Crystal & Space group & System & Theory & Calculated band gap [eV] \\
\hline
SnPd$_5$Se$_2$ & I4/mmm & free-standing 2D crystal, number of layers: 1 & HSE06+D3(BJ) & 0.00 \\